SnSb2Te4, isolated sheet, both in-plane lattice constants changed by +2%; HSE06@PBE; computed lowest direct band-gap energy E_dir: 0.955 eV